Calculations on a (110)-oriented LiBi3O4At2 surface in Amm2, No. 38 (7.9 Å thick) with GGA-PBEsol yield a surface energy per unit area of 0.50 J/m^2.